SrIrGa2 intermetallic (Cmcm, orthorhombic)
functional: r²SCAN
magnitude of e²qQ/h at the Ga site: 39.1 MHz
maximum gallium nuclear quadrupole resonance (NQR) frequency: 19.6 MHz

yttrium cadmium germanide Y2CdGe2 (P4/mbm, tetragonal)
functional: r²SCAN
magnitude of e²qQ/h at the Ge site: 53.9 MHz
maximum germanium nuclear quadrupole resonance (NQR) frequency: 8.87 MHz

MgCuAu2 intermetallic (P4/mmm, tetragonal)
functional: r²SCAN
magnitude of e²qQ/h at the Cu site: 6.34 MHz
maximum copper nuclear quadrupole resonance (NQR) frequency: 3.17 MHz

barium calcium vanadium fluoride BaCaVF7 (P2_1/c, monoclinic)
functional: r2SCAN+U
magnitude of e²qQ/h at the Ca site: 2.49 MHz
maximum calcium nuclear quadrupole resonance (NQR) frequency: 0.527 MHz
principal EFG component V_zz at the V site: -9.39 ×10²¹ V/m²
quadrupole asymmetry parameter for vanadium: 0.35
magnitude of e²qQ/h at the V site: 11.8 MHz
maximum vanadium nuclear quadrupole resonance (NQR) frequency: 2.50 MHz

BaLa2(Te3O8)(TeO3)2 (C2/c, monoclinic)
functional: r²SCAN
magnitude of e²qQ/h at the La site: 20.9 MHz
maximum lanthanum nuclear quadrupole resonance (NQR) frequency: 4.03 MHz

copper zirconium titanium sulfide CuZrTiS4 (Imma, orthorhombic)
functional: r²SCAN
magnitude of e²qQ/h at the Zr site: 5.85 MHz
maximum zirconium nuclear quadrupole resonance (NQR) frequency: 1.71 MHz
principal EFG component V_zz at the Ti site: 1.14 ×10²¹ V/m²
quadrupole asymmetry parameter for titanium: 0.03
magnitude of e²qQ/h at the Ti site: 6.78 MHz
maximum titanium nuclear quadrupole resonance (NQR) frequency: 1.45 MHz

HfZrTiNi2Pd2As4 (Pm, monoclinic)
functional: r²SCAN
magnitude of e²qQ/h at the Zr site: 20.6 MHz
maximum zirconium nuclear quadrupole resonance (NQR) frequency: 5.73 MHz
principal EFG component V_zz at the Ti site: -1.45 ×10²¹ V/m²
quadrupole asymmetry parameter for titanium: 0.53
magnitude of e²qQ/h at the Ti site: 8.66 MHz
maximum titanium nuclear quadrupole resonance (NQR) frequency: 1.80 MHz

Mn2Ru(CN)6 (P-31m, trigonal)
functional: r²SCAN
magnitude of e²qQ/h at the N site: 2.40 MHz
maximum nitrogen nuclear quadrupole resonance (NQR) frequency: 1.80 MHz

KAlPo2 (I4/mcm, tetragonal)
functional: r2SCAN+rVV10
magnitude of e²qQ/h at the Al site: 1.07 MHz
maximum aluminum nuclear quadrupole resonance (NQR) frequency: 0.321 MHz
principal EFG component V_zz at the Po site: -63.8 ×10²¹ V/m²
quadrupole asymmetry parameter for polonium: 0.44

Cu4TiS4 (I-42m)
functional: r²SCAN
magnitude of e²qQ/h at the S site: 2.44 MHz
maximum sulfur nuclear quadrupole resonance (NQR) frequency: 1.22 MHz

Tl2SeCl2F4 (I4/mmm, tetragonal)
functional: r²SCAN
magnitude of e²qQ/h at the Cl site: 32.2 MHz
maximum chlorine nuclear quadrupole resonance (NQR) frequency: 16.1 MHz
principal EFG component V_zz at the F site: 12.6 ×10²¹ V/m²
quadrupole asymmetry parameter for fluorine: 0.09

chromium titanium nitride CrTiN2 (R-3m, rhombohedral)
functional: r²SCAN
magnitude of e²qQ/h at the Ti site: 0.748 MHz
maximum titanium nuclear quadrupole resonance (NQR) frequency: 0.160 MHz
principal EFG component V_zz at the N site: -0.06 ×10²¹ V/m²
quadrupole asymmetry parameter for nitrogen: 0.00
magnitude of e²qQ/h at the N site: 0.027 MHz
maximum nitrogen nuclear quadrupole resonance (NQR) frequency: 0.021 MHz

Sc2Ti2CSb2 (I4/mmm, tetragonal)
functional: r²SCAN
magnitude of e²qQ/h at the Ti site: 70.3 MHz
maximum titanium nuclear quadrupole resonance (NQR) frequency: 15.0 MHz
principal EFG component V_zz at the C site: 1.11 ×10²¹ V/m²
quadrupole asymmetry parameter for carbon: 0.00
principal EFG component V_zz at the Sb site: -0.65 ×10²¹ V/m²
quadrupole asymmetry parameter for antimony: 0.62

La2Sc2Sb2P (I4/mmm, tetragonal)
functional: r2SCAN+rVV10
magnitude of e²qQ/h at the Sc site: 49.7 MHz
maximum scandium nuclear quadrupole resonance (NQR) frequency: 10.6 MHz
principal EFG component V_zz at the Sb site: -2.45 ×10²¹ V/m²
quadrupole asymmetry parameter for antimony: 0.00
magnitude of e²qQ/h at the Sb site: 32.1 MHz
maximum antimony nuclear quadrupole resonance (NQR) frequency: 9.63 MHz

calcium magnesium iridium germanide CaMgIrGe2 (I-4m2, tetragonal)
functional: r²SCAN
magnitude of e²qQ/h at the Mg site: 3.26 MHz
maximum magnesium nuclear quadrupole resonance (NQR) frequency: 0.979 MHz
principal EFG component V_zz at the Ge site: 4.93 ×10²¹ V/m²
quadrupole asymmetry parameter for germanium: 0.83
magnitude of e²qQ/h at the Ge site: 23.4 MHz
maximum germanium nuclear quadrupole resonance (NQR) frequency: 3.67 MHz

titanium niobium silicide TiNb2Si6 (C222, orthorhombic)
functional: r²SCAN
magnitude of e²qQ/h at the Nb site: 14.6 MHz
maximum niobium nuclear quadrupole resonance (NQR) frequency: 2.36 MHz